Computed values

According to r2SCAN, Ta<sub>3</sub>Mo<sub>3</sub>Pt<sub>2</sub> intermetallic (R32) (remark: doubtful) has a Mo<sub>3</sub>Pt–Ta<sub>3</sub>Pt mixing energy (Pm-3n endmembers as reference) of -58.73 meV/atom.